DFT results

When orthorhombic Ir-Al compound Ir5Al6 in Immm is calculated with MACE-MPA-0 (machine-learned potential), the frequency of the lowest Γ-point optical mode (negative values denote imaginary frequencies) is 95.46 cm⁻¹.